According to HISS + one-dimensional multiphonon theory with HSE06 coupling, Cr on Ti's site in rutile TiO2 [P42/mnm] (net spin 2 μB at charge 0 and 3 μB at charge -1) (remark: depends on the cell's size; depends on where the coupling is taken; such values missed their lab check badly, and real capture can be far faster) has a direct multiphonon capture cross-section at 300 K (electron capture at charge 0) of 2.8e-21 cm².

At the r2SCAN + one-dimensional multiphonon theory with HSE06 coupling level, an Au-on-Si substitution in 3C-silicon carbide (net spin 2 μB at charge -1 and 1 μB at charge -2) (remark: the spin is unsure; one charge would lose its carrier to a band; the carrier changes its orbital on the way; such values missed their lab check badly, and real capture can be far faster) shows a direct multiphonon capture cross-section at 300 K (electron capture at charge -1) of 4.9e-18 cm².

According to DD-r2SCAN + one-dimensional multiphonon theory with HSE06 coupling, a S-on-O substitution in HZO (HfZrO$_{4}$) [No. 7] (on the O site with 2 Hf + 2 Zr neighbours at a mean 2.19 Å, net spin 1 μB at charge +5 and 0 μB at charge +4, in a metastable form at charge +5) (remark: it has rearranged away from the named sites; one charge is never the lowest (negative U); an unsure charge correction; a lower structure may be missing; the host also self-traps holes; the repulsion is overstated; such values missed their lab check badly, and real capture can be far faster) has a direct multiphonon capture cross-section at 300 K (hole capture at charge +4) of 1.3e-21 cm².

At the HISS + one-dimensional multiphonon theory with HSE06 coupling level, the Ti–vacancy complex (Ti$_\text{Si}$–V$_\text{N}$) in beta-silicon nitride (on the N site with 3 Si neighbours at a mean 1.73 Å, net spin 0 μB at charge +3 and 1 μB at charge +2, in a metastable form at charge +2) (remark: it has rearranged away from the named sites; one charge is never the lowest (negative U); the repulsion is overstated; such values missed their lab check badly, and real capture can be far faster) shows a direct multiphonon capture cross-section at 300 K (hole capture at charge +2) of 2e-24 cm².